DFT results

Task: estimate the RPBE ΔSCF on r²SCAN+rVV10 geometries result for a surface Co atom (bonded to 9 Co, and to Cl of the adsorbate; 0.1 Å above the adsorbate-free surface's top heavy atom; one of 2 alike) beside the adsorbed product of the step BCl3 → BCl2* + Cl* on clean (0001) surface of cobalt (at a coverage of 1.19/nm²) (remark: its lab check passed, but had no case like this; the product may have lower forms; about the mean of a spin-split line).
Answer: core-level Co 2p3/2 binding-energy shift (relative to the substrate's own line) -0.18 eV